Compound, Symmetry, Case, Method, Remark, Result
interstitial hydrogen in amorphous indium silicon zinc oxide (In:Si:Zn = 3:1:2), -, "model 3 (145 atoms/cell), Fermi level at E_C, reservoir ½H2", HSE06, a learned potential made the glass; not checked against measurements, "formation energy E^f[X^q] of the lowest-energy site, q = +1 -0.91 eV; ΔE_f(q = -1) at the lowest-energy site, with q = -1 limited to the hydride 0.21 eV; formation energy of the charge -1 defect at its most stable site as an OH group with two electrons trapped alongside -0.29 eV"
GeSe2 in non-crystalline form, -, "one NH3 molecule, closest guest–host pair H···Se at 2.66 Å, in one cell's bottleneck centred 2.26 Å from the nearest atom of the glass without the guest", transition-state theory on r2SCAN+rVV10, "not checked against measurements; a learned potential made the glass; one of the path's saddles is unconfirmed, so the barrier may be too low; a lower path may be missing; uncertain by an order of magnitude or more; a real film may be far more permeable", "log₁₀[P/(mol m⁻¹ s⁻¹ Pa⁻¹)] (that cell, dilute gas, 200 °C) -18.6; log₁₀[P/(mol m⁻¹ s⁻¹ Pa⁻¹)] (that cell, dilute gas, 400 °C) -17.4"
"Sr,Mo-codoped polar orthorhombic ZrO2 (Pca2₁) with 3.12% Sr and 3.12% Mo on the cation sites", -, "no applied stress, one quasirandom Zr30SrMoO64 supercell, lowest-energy route found for polarity inversion of 32 f.u., path unconstrained", r2SCAN+rVV10, not checked against measurements, "transition-state energy for polarization switching, relative to the initial polar state 14.8 meV per formula unit"
OH-terminated α-cristobalite SiO2(101) with 4.9 single Si-OH groups per nm², -, "band of the O-H stretch of OH bonded to Hf and Si (one mode per cell) at the reacting site before the step O-Hf(OMe)3* + H2S → O-Hf(OMe)2(SH)* + MeOH (earlier: Hf(OMe)4 monomer binds at O-H and loses OMe as MeOH), slab model with a cell area of 1.6 nm²", GGA-PBEsol, "not checked against measurements; rough, from few k-points", "infrared band strength per cell, summed over the two in-plane axes 190 km/mol"
the aqueous equilibrium [Hf(OH)4(H2O)2] + C9H7NO ⇌ [Hf(C9H6NO)(OH)3(H2O)] + 2 H2O, -, "ligand, in any protonation state: 8-hydroxyquinolinate", ωB97M-V/SMD//B3LYP-D4 with no outer waters, "not checked against measurements, and ωB97M-V/SMD's mean absolute error on binding constants is 9.3 log units", base-10 logarithm of the equilibrium constant at 25 °C 7.3; standard reaction free energy ΔG° at 25 °C -41.5 kJ mol⁻¹
antimony tritelluride, -, "struck Te lattice atom, Bi2Te3-type, 3 Sb nearest neighbours, 140 atoms, 0 K, lattice fixed at r2SCAN+rVV10, PKA launched about 3° off [000-1], 121° away from a bonded neighbour, passing 2.2 Å from the Sb atom lying 4.8 Å ahead, one run with an 10.9 eV PKA", r2SCAN molecular dynamics, -, potential energy relative to the perfect crystal at 7.97 fs 0.22 eV; potential energy relative to the perfect crystal at 10.77 fs 0.37 eV; potential energy relative to the perfect crystal at 16.43 fs 0.76 eV; potential energy relative to the perfect crystal at 25.15 fs 1.44 eV; potential energy relative to the perfect crystal at 37.32 fs 2.54 eV; potential energy relative to the perfect crystal at 54.02 fs 4.46 eV
unsupported (-111) nanosheet comprising 6 cationic layers of m-ZrO2 (P21/c), -, "with 2 H2O taken up on each face, doped with 1 La for Zr and 1 interstitial H per 44 Å² cell, dopants in the second cation layer", r2SCAN on r2SCAN+rVV10 geometries, not checked against measurements; sensitive to the arrangement of H, dopant-induced shift in the vacuum-level step ΔE_vac (dopant side minus far side) -0.24 eV
rhenium, P63/mmc, "freestanding 0.22 nm thick membrane with (0001) surface orientation, made, 1 monolayer", PBEsol on rescaled r2SCAN geometries, not checked against measurements; the relaxation wasn't fully converged, "per-atom excess energy E_exc vs. bulk (0 K) 3.251 eV per atom; energy relative to bulk, normalised to the nominal surface area (T = 0 K) 3.98 J/m2"
single Zr-for-Ti substitution 1.1 Å under the mixed Si–Ti termination of Ti5Si3(0001), -, -, BEEF-vdW on rescaled rev-vdW-DF2 geometries, the same calculation in rev-vdW-DF2 missed its lab check on pure metals, "E_sub (Zr replacing Ti, solid Zr and Ti as references) 0.30 eV; segregation energy relative to the equivalent site 3.8 Å below the surface (negative if this site is favored) -0.41 eV"
monoclinic-phase ZrO2(001) hydroxylated to 7.5 bridging OH per nm², -, "etch step *Zr + *OH + HI(g) → *Zr-I + H2O(g) (HI turning OH into H2O), lateral cell size: 1.07 nm²", r2SCAN+rVV10, not checked against measurements; a barrierless path may exist, "reaction barrier measured from the adsorbed initial state 0.08 eV; TS energy relative to isolated reactants -0.38 eV; E(TS) − E(adsorbed products) 0.65 eV; overall barrier height (greatest energy of any state above any preceding one, desorption steps included) 1.24 eV"
hydroxylated (-111) surface of monoclinic HfO2 with 2.3 terminal OH/nm² and 2.3 bridging OH/nm², -, "band of the bend of OH bonded to two Hf (mixed with the symmetric Hf-O stretch of OH bonded to two Hf; antisymmetric Hf-O stretch of O bonded to four Hf; the 7th highest in wavenumber of 7 such; one mode per cell) at the reacting site before the step O-H* + O-Hf(OH)3* → (O)2Hf(OH)2* + H2O (earlier: HfCl4 binds at O-H and loses Cl as HCl, then H2O replaces the grafted group's Cl with OH, releasing HCl (three times)), slab model with a cell area of 1.3 nm²", r2SCAN+rVV10, "such values missed their lab check in r2SCAN+rVV10; less sure, as it couples to atoms that were held", vibrational frequency in the harmonic approximation 418 cm-1
MgO, Fm-3m, "N on O's site next to a vacancy of O, charge +2, spin 1/2, about C2 symmetry, nucleus: Mg with 5 O at 2.03 to 2.11 Å and 1 N at 2.19 Å, 2.19 Å from the atom with the most spin, mean of 2 alike", DD-PBE0 on HSE06 geometries, -, magnesium-25 quadrupole coupling constant eQV_zz/h 3.21 MHz; N↑ − N↓ in the atom's Voronoi cell 0.038 electrons
β-Si3N4(0001) surface with 6.0 NH2 and 6.0 NH groups per nm², -, "Fe atom (in C4FeO4; bonded to 4 C, and to N of the surface) of the adsorbed product of the step Fe(CO)5 → Fe(CO)4* + CO, θ = 0.67 nm⁻²", r2SCAN ΔSCF on r2SCAN+rVV10 geometries, "its lab check passed, but had no case like this; its calibration, in a metal, may not carry over; the product may have lower forms; less sure, as electrons probably drifted into a level that the hole pulls down; less sure for a transition metal in a compound", BE(Fe 2p3/2) relative to E_vac of the surface prior to adsorption (single-line experimental calibration) 713.14 eV
ruthenium monosilicide, Pm-3m, under [221] uniaxial tensile stress, r²SCAN, -, transverse strain along [1-10] at 1% tensile strain -0.5 %; transverse strain along [1-10] at 2.5% tensile strain -1.1 %; transverse strain along [1-10] at 5% tensile strain -2.0 %
amorphous InGaZnO4, -, "O atom (bonded to 1 Ga and 2 Zn; 3.88 Å from the defect) at an O vacancy with one H 2.7 Å away (charge -1; as H on metal; the missing O was bonded to 1 In and 3 Zn; the metals nearest to the vacant site are In at 1.4 Å, Zn at 2.2 Å, Zn at 2.4 Å, Zn at 3.0 Å and In at 3.2 Å)", r²SCAN, "not checked against measurements; a learned potential made the glass; metals trap two of the electrons, and in HSE06 such forms are almost never as stable as charge +1; includes a lasting rearrangement of the glass; without the cell's charged background, about 0.2 eV higher per unit of positive charge; with the core hole its sign may differ", "initial-state O 1s binding energy relative to the average for oxygen in the defect-free film -0.51 eV; O 1s binding energy shift without final-state effects, relative to the same atom in the absence of the defect -0.23 eV"
Mo substituting for Si at the (101) twin boundary in MnP-type NiSi, -, "most stable site, one solute atom per 1.01 nm²", r²SCAN, -, solute-to-nearest-Ni distance for the Mo solute 2.39 Å; solute-to-nearest-Si distance for the Mo solute 2.74 Å; net Bader charge of the Mo solute 0.81 e; μ_Hirshfeld(Mo solute) 0.00 μ_B; Mo solute Voronoi volume 14.7 Å3
non-crystalline In–Ga–Zn oxide with [In]:[Ga]:[Zn] = 2:1:2, -, "In atom (bonded to 5 O; to 6 O without the defect; 2.71 Å from the defect) at an O vacancy (charge +2; the missing O was bonded to 2 In, 1 Ga and 1 Zn; nearest metals Ga at 2.1 Å, Zn at 2.4 Å, In at 2.4 Å, In at 2.7 Å and Ga at 3.0 Å)", r²SCAN, "such values missed their lab check, which had only other elements; a learned potential made the glass; includes a lasting rearrangement of the glass", ¹¹⁵In quadrupolar coupling constant C_Q -212 MHz; quadrupolar asymmetry 0.34
4H-carborundum, P63mc, "Hg dopant on a Si site (Hg_Si), 4H polytype, charge +1, spin 3/2, on the hexagonal site of Si, about C3v symmetry, nucleus: C with 4 Si at 1.88 to 1.89 Å, 2.87 Å from the atom with the most spin, mean of 6 alike", r2SCAN on HSE06 geometries, in a test radical the isotropic part was over 25% off the all-electron value, ¹³C isotropic hyperfine parameter a_iso 5.22 MHz; b(¹³C) (where A∥ = a + 2b) 2.21 MHz
iridium(IV) oxide, P42/mnm, vanadium hopping between interstitial positions, RPBE on r2SCAN geometries, not checked against measurements, migration barrier E_m (∥ [001]) 0.23 eV; activation energy for migration in three dimensions 1.41 eV; highest saddle-point energy along the V diffusion path relative to bulk V 0.20 eV
ordered Hf0.5Zr0.5O2, Pc, "pair made of an O-site vacancy and a La dopant on a Hf site (V_O–La_Hf), polar orthorhombic phase, Hf and Zr in alternate (001) planes, charge -2, spin 1/2, on the O site with 2 Hf and 1 Zr at a mean 2.11 Å, about C1 symmetry, nucleus: Zr with 7 O at 2.04 to 2.33 Å, 6.19 Å from the atom with the most spin", r2SCAN on HSE06 geometries, "hardly checked against measurements for such a metal; much of the isotropic part may be the PAW potential's error; the isotropic part is numerically unsure by about 3 MHz; the orbital term is left out, and may be large; the isotropic part lacks core polarization; in a test radical the isotropic part was over 25% off the all-electron value", ⁹¹Zr Fermi contact term A_iso 5.63 MHz
an O vacancy with added S near the interface of amorphous SiO2 on amorphous InGaZnO4 (model 2), -, 1.3 Å into the amorphous InGaZnO4 from interface 2, HISS, one site in one model; a lower structure may be missing; the passivant doesn't stay bonded at the defect; an unsure charge correction; its depth differs with its charge; not checked against measurements, "E_b(S) at E_F = E_V of a-InGaZnO4 (vs. free S atom, E_b > 0 means bound) 11.85 eV; energy required to remove the S atom to a free atom, with the Fermi level at midgap of amorphous InGaZnO4 4.74 eV"
polar orthorhombic Pca21 phase of ZrO2 with selenium on 3.12% of the anion sites, -, "σ = 0, Zr32O62Se2 supercell", GGA-PBEsol, not checked against measurements, a 5.294 Å; unit-cell dimension along the b axis 5.095 Å; c lattice parameter 5.093 Å
"bare Si(100), with buckled dimers (p(2×2))", -, "C atom (in C4H10N; bonded to 2 H, N and C; one of 2 alike) of reacted SiH2(NEt2)2 (split into C4H12NSi (on Si) and C4H10N (on Si)), coverage 0.42 per nm²", r2SCAN+rVV10, other products may be lower, C–H bond length 1.10 Å; C–N bond length 1.46 Å; length of the C–C bond 1.52 Å; height h above the top non-H atom of the adsorbate-free slab 2.6 Å
bare RuAl(110), -, "ordered monolayer of the thiol C6HF5S (R-SH → RS* + ½ H2, R = pentafluorophenyl)", BEEF-vdW on rev-vdW-DF2 geometries, "not checked against measurements; r2SCAN+rVV10's magnetism here may be an artefact; a small difference, which magnifies errors; at one density or more, a packing with broken molecules is lower, so the layer may not last", differential reaction energy per molecule from 2.66 to 3.19 molecules/nm² (negative = favorable) -1.6 eV; differential reaction energy per molecule from 3.19 to 3.99 molecules/nm² (negative = favorable) -1.5 eV